DFT results

Crystal, Space group, Case, Functional, Remark, Vacuum work function [eV], measured
Cu3Ga (0001) surface, P6_3/mmc, 8.5 Å thick film, revPBE+D3(BJ), -, 4.57, -
MnCoSn, P63/mmc, "(11-20) surface, 6.4 Å film", DFT (PBEsol), -, 4.58, -
SrSnN2, P4/nmm, "(100) surface, 6.0 Å film", TPSS, -, 3.54, -
ZrCuSiP (100) surface, P4/nmm, 5.3 Å thick film, WC, -, 4.48, -
GaP (gallium monophosphide), -, "(10-10) slab, about 10 Å thick, with antimony in place of the outermost phosphorus", DFT (PBE), -, 3.76, -
Hf2W2N5 (010) surface, C2/m, 6.4 Å thick film, DFT (PBEsol), -, 2.95, -
PdAuSn8 (010) surface, C222, 17.4 Å thick film, DFT (PBEsol), -, 4.06, -
WMo2ReS8, Pm, "atomically thin sheet, layer count 2", DFT (PBEsol), -, 4.31, -
ReCoB, -, "(100) film, about 8 Å thick, with Pt for the outermost Co", DFT (LDA), -, 5.56, -
LiAg, -, "(110) film, about 13 Å thick, with Hf for the outermost Li", DFT (PBEsol), -, 3.94, -
Si3CGe2 (11-20) surface, P3m1, 5.4 Å thick film, DFT (PBEsol), -, 4.86, -
TiSi2-type titanium digermanide (010) surface, -, 10.7 Å thick film, DFT (PBEsol), -, 4.62, -
RuAl2, -, "(10-10) slab, roughly 15 Å in thickness, corresponding to a {211} face of the cubic parent", DFT (PBE), -, 4.27, -
AuCuSn2 (11-20) surface, P-6m2, 8.6 Å thick film, DFT (PBE), -, 4.37, -
ReCoP (010) surface, Pnma, 7.6 Å thick film, DFT (PBE), -, 5.04, -
GeS, -, "As substituting for S in a sheet, 1 in 16", DFT (PBEsol), -, 4.51, -
TaMoTe2Se2, -, atomically thin sheet, WC, doubtful, 5.10, -
MoSSe, -, "Ta atom occupying a Mo lattice site in a sheet, substituted fraction x = 1/12", DFT (PBE), doubtful, 5.15, -
MnFeNi (11-20) surface, P3m1, 6.1 Å thick film, DFT (r2SCAN), doubtful, 4.47, -
hexagonal niobium disilicide (0001) surface, -, 4.4 Å thick film, RPBE, -, 4.22, NbSi2 (P6222): work function = 4.34 eV
Nb2AsP (010) surface, Imm2, 15.3 Å thick film, DFT (LDA), -, 4.78, -
Co2Ag2Al3 (010) surface, Cm, 5.7 Å thick film, SCAN, -, 4.20, -
Ba2GeSi (010) surface, Amm2, 10.0 Å thick film, AM05, -, 1.15, -
Au2InGa2, P63/mmc, "(0001) surface, 12.8 Å film", DFT (LDA), doubtful, 4.27, -